First-principles data

According to BLYP, CuAu-ordered AlGaN2 (space group P-4m2) has a mean electron mass of 0.26 m_e. At the DFT-PBE level, antifluorite Rb2Se (space group Fm-3m) (+2.4% biaxial strain in the (001) plane) shows a mean electron mass of 0.32 m_e.